{"formula": "bare Ru(0001)", "case": "bis(ethylcyclopentadienyl)ruthenium adsorbed on a full inhibitor layer of (tert-butyl)(dimethylamino)dimethylsilane (bound by SiMe2(tBu)(NMe2) → SiC8H20N* + ½ H2; 1.9 per nm²), 1.57 nm² cell", "xc": "transition-state theory on rev-vdW-DF2//r2SCAN+rVV10", "remark": "not checked against measurements; with estimated vibrations", "Arrhenius activation energy of molecular desorption (250 °C) [eV]": 0.64, "log10 of the rate constant of molecular desorption in s⁻¹ (150 °C)": 10.6, "log10 of the rate constant of molecular desorption in s⁻¹ (250 °C)": 12.1, "log10 of the rate constant of molecular desorption in s⁻¹ (350 °C)": 13.1}
{"formula": "hydroxylated hexagonal La2O3(0001), with 10.0 OH per nm²", "case": "reaction O-H* + Hf(NMe2)4 → O-Hf(NMe2)3* + HNMe2 (Hf(NMe2)4 = tetrakis(dimethylamido)hafnium) at a full inhibitor layer of butanethiol (bound by BuSH + OH* → C4H9S* + H2O; 5.8 per nm²), 1.20 nm² cell, gas at 10 Pa", "xc": "transition-state theory on HSE06-D3(BJ)//r2SCAN+rVV10", "remark": "not checked against measurements; from a constrained structure, not a true saddle; the final products' energy is unknown; the slab has a lower form; the surface has many forms, and lower ones may exist; with estimated vibrations", "log10 of the net rate per site in s⁻¹, ignoring competing reactions (150 °C)": -125.1, "log10 of the net rate per site in s⁻¹, ignoring competing reactions (250 °C)": -102.8, "log10 of the net rate per site in s⁻¹, ignoring competing reactions (350 °C)": -87.6}
{"formula": "bare W(110)", "case": "bis(ethylbenzene)molybdenum adsorbed on a full inhibitor layer of aniline (bound by aniline → C6H6N* + ½ H2; 2.7 per nm²), less one molecule per cell,, 1.48 nm² cell", "xc": "transition-state theory on optB88-vdW//r2SCAN+rVV10", "remark": "not checked against measurements; a structure isn't fully relaxed; crowded by its periodic images; with estimated vibrations", "Arrhenius activation energy of molecular desorption (250 °C) [eV]": 1.09, "log10 of the rate constant of molecular desorption in s⁻¹ (150 °C)": 5.5, "log10 of the rate constant of molecular desorption in s⁻¹ (250 °C)": 8.0, "log10 of the rate constant of molecular desorption in s⁻¹ (350 °C)": 9.6}
{"formula": "clean TiSi2(001) with the C54 structure", "case": "MoO2Cl2 adsorbed on a full inhibitor layer of aniline (bound by aniline → C6H6N* + H*; 4.5 per nm²), less one molecule per cell,, 1.57 nm² supercell", "xc": "optB88-vdW//r2SCAN+rVV10", "remark": "not checked against measurements; a ligand has nearly transferred in the adsorbed state; includes a rearrangement of the surface; the slab has a lower form", "molecular adsorption energy (negative if bound) [eV]": -2.45}
{"formula": "amorphous Al2O3 with 7.2×10¹⁴ OH/cm²", "case": "reaction O-[C5H10F3Si]* + MoCl5 → O-MoCl4* + [C5H10F3Si]Cl at a full inhibitor layer of (dimethylamino)dimethyl(3,3,3-trifluoropropyl)silane (bound by SiMe2(C2H4CF3)(NMe2) + H* → SiC5H10F3* + C2H7N; 1.8 per nm²), 1.11 nm² supercell", "xc": "r2SCAN+rVV10", "remark": "an unconfirmed saddle; one patch of a glass that a learned potential made; other bonds change too; the slab has a lower form", "reacting Si-Cl distance at the transition state [Å]": 4.77, "reacting Mo-O distance at the transition state [Å]": 3.43, "reacting Si-O distance at the transition state [Å]": 1.66, "reacting Mo-Cl distance at the transition state [Å]": 2.30}
{"formula": "bare TiN(100) slab", "case": "bis(ethylcyclopentadienyl)ruthenium adsorbed on a full inhibitor layer of p-toluidine (bound by toluidine → C7H8N* + ½ H2; 5.6 per nm²), in-plane cell area 1.78 nm², pressure of the gas 10 Pa", "xc": "transition-state theory on optB88-vdW//r2SCAN+rVV10", "remark": "not checked against measurements; with estimated vibrations", "log10 of the equilibrium fractional coverage by the intact molecule, ignoring reactions (250 °C)": -7.9}
{"formula": "distorted cubic TaN(100), bare", "case": "reaction SiMe3(NMe2) → SiMe3* + NMe2* (SiMe3(NMe2) = (dimethylamino)trimethylsilane), 1.54 nm² supercell", "xc": "optB88-vdW//r2SCAN+rVV10", "remark": "r2SCAN+rVV10 missed its lab check on barriers; a structure isn't fully relaxed; its electronic state is in doubt; the ideal slab's distortion is peculiar to this cell; the saddle may be that of another motion", "activation barrier (from the adsorbed state) [eV]": 0.39, "transition-state energy (relative to the separated reactants) [eV]": -0.84}
{"formula": "amorphous Si3N4 with surface densities of 4.3 NH2 and 4.3 NH per nm²", "case": "reaction CCTBA → Co2(CO)5(C6H10)* + CO (CCTBA = dicobalt hexacarbonyl tert-butylacetylene), in-plane cell area 1.16 nm², pressure of the gas 10 Pa", "xc": "transition-state theory on optB88-vdW//r2SCAN+rVV10", "remark": "r2SCAN+rVV10 missed its lab check on sticking probabilities; a lower, reacted state exists; its edge-sharing tetrahedra may be unusually reactive; one patch of a glass that a learned potential made; the adsorbed and transition states count from slightly different forms of the surface; the reference surface relaxed to a lower form; the slab has a lower form", "Arrhenius activation energy of the reaction from the adsorbed state (250 °C) [eV]": 1.25, "log10 of the rate constant of the reaction from the adsorbed state in s⁻¹ (250 °C)": 2.5}